Computed values

Within DFT-PBEsol, $\mathrm{La_{Np}}$ in trigonal neptunium trihydride (NpH$_{3}$) (#164) (1 in every 12 substituted) is found to have a DOS near E$_{F}$ (about ±0.4 eV) of 1.041 states/eV per atom, a spin polarisation near the Fermi level of 7.91 %, a M$_{tot}$ per cell of 3.702 μ_B and a maximum spin magnetic moment on a single atom of 2.767 μ_B.
Within DFT-PBEsol, a neutral Zn vacancy in BaZnGa (Pnma) (24-atom cell, from the pure elements) is found to have a ΔE$_{f}$ of 0.92 eV.
monoclinic Ti$_{2}$Hf$_{5}$C$_{7}$ (#12) was studied in DFT (r2SCAN), where its a equals 5.588 angstrom, its b lattice parameter equals 3.226 angstrom and its c-axis length equals 18.48 angstrom.
cubic Pd$_{4}$FeZr (#216) was studied in DFT (r2SCAN), where its magnetization M equals 0.54 Bohr magnetons per atom.
Within PBEsol+DMFT, ZrTiNb2Ni4Si8 (I4mm) is found to have a long-time d-shell moment in the paramagnet (maximum over sites) of 0.180 μ_B, a largest instantaneous d-shell magnetic moment of 1.722 μ_B and a quasiparticle mass enhancement of 1.232.
Neutral $\mathrm{V_{Ga}}$ (site 3 of 3) in tetragonal Ga$_{4}$ZnAu$_{3}$La$_{2}$ (#115) (relative to the pure elements, supercell of 30 atoms) was studied in hybrid DFT (HSE06) (remark: doubtful: it includes the strain energy of another functional's geometry), where its ΔE$_{f}$ equals 1.85 eV.
Within DFT (r2SCAN), a (110)-oriented surface of tetragonal Nb$_{3}$Ti$_{4}$ (#139) (d$_{slab}$ = 9.2 Å) is found to have a mean distance to the closest neighbouring atom of 2.704 angstrom, a geometric slab thickness excluding atomic radii of 6.884 angstrom and a shortest interatomic distance of 2.675 angstrom.
Within PBEsol+DMFT, a (110)-oriented surface of tetragonal AgAuMn (#107) (d$_{slab}$ = 11.8 Å) is found to have a long-time d-shell moment in the paramagnet (maximum over sites) of 4.007 μ_B and a largest instantaneous d-shell magnetic moment of 4.066 μ_B.
A (001)-oriented surface of monoclinic Ga$_{5}$CuPd$_{6}$ (#10) (d$_{slab}$ = 18.4 Å) was studied in DFT-PBEsol, where its E$_{surf}$ equals 1.09 J m⁻².
rhombohedral ZrAg$_{3}$KSe$_{3}$S (#160) was studied in LAK, where its heat of formation equals -0.92 eV per atom.
$\mathrm{Pb_{In}}$ (site 2 of 2) in rhombohedral ordered In$_{0.75}$Al$_{0.25}$As (#166) (1 in every 12 substituted) was studied in BEEF-vdW (remark: doubtful: it includes the strain energy of another functional's geometry), where its substitution energy equals 0.31 eV.
$\mathrm{Te_{Cl}}$ in a sheet of Sn$_{2}$MnO$_{2}$Cl$_{2}$ (1 in every 10 substituted) was studied in HSE12 (remark: not the ground state), where its calculated energy separation between the highest filled and lowest empty states equals 0.784 eV, its M$_{tot}$ per cell equals 24 μ_B and its maximum spin magnetic moment on a single atom equals 4.581 μ_B.
$\mathrm{Mn_{Mg}}$ in tetragonal AgMg$_{2}$Ca$_{3}$ (#123) (1 in every 8 substituted) was studied in DFT-PBEsol, where its substitution energy equals 1.68 eV.
A (10$\bar{1}$0)-oriented surface of trigonal Pt$_{2}$Ir (#164) (d$_{slab}$ = 7.2 Å) was studied in DFT (r2SCAN) (remark: doubtful), where its DOS near E$_{F}$ (about ±0.2 eV) equals 1.321 states/eV per atom.
Within MS-PBEl, a film, in (001) orientation, of NiScMg (thickness t ≈ 8 Å (ordered-cell indices)) is found to have a work function φ of 3.55 eV.
Within hybrid DFT (HSE06), tetragonal RaLi$_{2}$GeSe$_{4}$ (#121) is found to have an average volume per atom of 26.7 Å³/atom.